Calculated properties

When the abstraction reaction MoCl₄ + GeH₃ → MoCl₃ + GeH₃Cl in the gas phase is calculated with ωB97X-D3(BJ), the S(TS) − ΣS(separated reactants) at 298 K and 1 bar, quartet path is -156.0 J/(mol K) and the ΔZPE‡ (quartet path, from separated reactants) is 10.4 kJ/mol.

We ran DFT (r2SCAN) on Sn segregant at the N-terminated Mo(110)/TiN(111) coincidence interface (substituting on the most open Mo site, one solute atom per 0.98 nm², matched at 14:13 surface cells, rotated by 0.8°, TiN strained by 0.2% and -2.7%) (remark: not checked against measurements; an idealized interface, with no sites tried inside the TiN) and found that its segregation energy from substitutional solution in bulk molybdenum (negative when the solute is bound) is -0.35 eV.

When a 4-atom Ti cluster on bare monoclinic HfO2(-111) (lowest form found, unreacted with the surface) is calculated with rev-vdW-DF2 (remark: the same calculation in r2SCAN+rVV10 missed its lab check; rests on an intact structure that is metastable against reacting with the surface), the cluster binding energy per atom vs. separated adatoms on the surface (positive = bound) is 1.20 eV, the E_detach (one atom to an isolated adatom) is 1.50 eV and the dissociation energy into adsorbed 2-atom and 2-atom clusters is 2.47 eV.

We ran rev-vdW-DF2 on Ir(C₂H₄)₂(acac) adsorbed on the (111) facet of iridium precovered with 15.5 Zn per square nanometre (1.61 nm² cell, acac: acetylacetonate) (remark: this method missed its lab check on clean surfaces; it may split as it lands; it binds differently on the clean surface) and found that its change in adsorption energy relative to the clean surface (positive = weaker binding) is 1.66 eV.

We ran DFT (r2SCAN) on cleavage on the (0001) plane of titanium aluminum nitride (Ti₂AlN) in No. 194 (MAX phase, Ti/Al cleavage between layers spaced 2.24 Å apart) (remark: r2SCAN probably overstates the clean faces' magnetism) and found that its traction at a rigid opening displacement of 1.05 Å is 25.8 GPa, its traction at a rigid opening displacement of 1.4 Å is 19.9 GPa, its traction at a rigid opening displacement of 1.9 Å is 11.5 GPa, its traction at a rigid opening displacement of 2.6 Å is 3.33 GPa and its traction at a rigid opening displacement of 3.6 Å is 0.71 GPa.

We ran DFT (r2SCAN) on the recoil ejection of SiF(OH) from the surface of OH-terminated a-SiO₂, reconstructed, then dosed with HF at 0.7 nm⁻² (SiF(OH) recoiling as a unit along the outward normal, bound to the surface by 2 Si–O bonds, its Si initially 2.58 Å below the uppermost atom, 1.45 nm² supercell at 0 K) (remark: a learned potential made the glass) and found that its mean Si-O bond length between it and the substrate before the kick is 1.61 Å, its Si-O bond length within the group before the kick is 1.59 Å, its Si-F bond length within the group before the kick is 1.59 Å, its O-H bond length within the group before the kick is 0.98 Å, its net Bader (AIM) charge on the group in the pre-recoil state is 1.60 e and its q_Bader of the kicked Si (before the kick) is 3.24 e.

When Brᵢ diffusion in ruthenium silicide (RuSi) in No. 221 (kick-out path with Br replacing Si, in 1 bar HBr + 1 bar H₂, treated as a dilute solid solution with no compound precipitation) is calculated with r²SCAN + harmonic transition-state theory (remark: not checked against measurements; the small cell strains the interstitial, raising its energy; the small cell strains the saddle, raising its energy; one saddle of the network is mostly a move of host atoms, with an assumed prefactor; the barrier differs much at the rougher settings that chose the path), the log10 permeability in atoms/(m·s) at 100 °C is -153.3, the log10 permeability in atoms/(m·s) at 400 °C is -77.3 and the log10 permeability in atoms/(m·s) at 800 °C is -42.0.

When oxygen vacancy in amorphous In–Al–Zn–O (In:Al:Zn = 3:1:2) (mean value over the sites) is calculated with DD-PBE0 (remark: a learned potential made the glass; not checked against measurements; in r2SCAN it would probably ionise first at most sites; a larger cell would probably lower r2SCAN's barrier at most sites), the lowest vacancy hopping barrier for a single hop in the 0 charge state is 1.61 eV.

When In-doped SrHfO₃ perovskite with 1 In on Hf sites and 1 interstitial hydrogen per 8 f.u. (most stable configuration found, fully relaxed, P1 symmetry, pseudocubic a ≤ b ≤ c) is calculated with r²SCAN+rVV10 (remark: this method missed its lab check), the soft-mode frequency (E ∥ a) is 244 cm-1, the soft phonon frequency for polarization along b is 208 cm-1, the soft phonon frequency for polarization along c is 197 cm-1, the fractional soft-mode contribution to ε_ion along a is 0.12, the soft-mode fraction of the ionic dielectric constant along b is 0.18 and the fractional soft-mode contribution to ε_ion along c is 0.37.

We ran B3LYP-D4/C-PCM on hydrolysis of the Mo–O bond in the MoO₃ cluster model MoO₂(OH)-OMoO₂OH by H2O in aqueous solution (no extra explicit waters, [etchant] = 1 mol/L, by hydrolysis) (remark: this method missed its lab check; the metal has fewer neighbors than in many solids, so may react far more easily than its film; the metal may hold too few waters; ωB97M-V's barriers on metals are below measured ones; forms with a further bridge, which can be much lower, were left out) and found that its Gibbs free energy increase at 25 °C between the two points that define the ωB97M-V barrier is 41.1 kJ/mol.

We ran rev-vdW-DF2 on the reaction Rh(CH2CHCH2)(CO)* → Rh(CH2CHCH2)* + CO* on Si-terminated MnP-type RhSi(011) (axes b < a < c) precovered with 15.2 Si per nm² (1.58 nm² cell) (remark: this method missed its lab check on clean surfaces' barriers; the surface itself rearranges) and found that its transition-state energy relative to the adsorbed reactant is 0.40 eV and its Ea,rev (from separately adsorbed products) is 0.45 eV.

We ran r²SCAN+rVV10//rev-vdW-DF2 on the surface reaction SiH₃Cl(ads) → SiH₂Cl(ads) + H(ads) on Co/Si-terminated CoSi(100) initially covered with CO at 3.4 per nm² (supercell area of 1.17 nm²) (remark: the same calculation in rev-vdW-DF2 missed its lab check on clean surfaces' barriers; it may split as it lands; the slab's lower magnetic state isn't used) and found that its transition-state energy relative to the adsorbed reactant is 0.36 eV.